First-principles data

Cs1 I4 [P2_1/c] by r2SCAN+rVV10 => net moment 0.00 μB per atom
Hf4 O32 Os1 Sr23 [Cmmm] by r²SCAN => net moment 0.00 μB per atom
BaCuZn2 [Cmcm] by r²SCAN => net moment 0.00 μB per atom
Ga3 Mn2 [I4/mmm] by r²SCAN => net moment 0.00 μB per atom
Se3 Sr1 Zr1 [Pnma] by r²SCAN => net moment 0.00 μB per atom
Al1 As8 Ga7 [F-43m] by HSE06+D3 => net moment 0.00 μB per atom
Mn6Fe2Co [P21/m] by r²SCAN => net moment 0.00 μB per atom
O19 Sc2 Zr8 [P-4m2] by r²SCAN => net moment 0.00 μB per atom